Computed values

| crystal | case | method | remark | distance from Ca to its nearest atom [Å] |
|---|---|---|---|---|
| Ca_i in amorphous In2O3 | charge +2, mean over cells' lowest sites | DFT-r2SCAN | this method missed its lab check; a learned potential made the glass | 2.23 |